Simulation summary

Lu-doped, O-deficient anatase TiO₂ (2 Lu_Ti + 1 V_O in 16 f.u.), most favorable arrangement found, P1 symmetry, no external stress, a ≤ b in the ideal anatase frame by PBEsol on r²SCAN+rVV10 geometries (remark: not checked against measurements) => avg. Lu Born effective charge (BEC, aa component) 4.24 e, bb component of the Born effective charge tensor averaged over Lu sites 3.83 e, mean Lu Born charge Z* parallel to the c axis 4.28 e, avg. Ti Born effective charge (BEC, aa component) 6.28 e, bb component of the Born effective charge tensor averaged over Ti sites 5.93 e, mean Ti Born charge Z* parallel to the c axis 5.38 e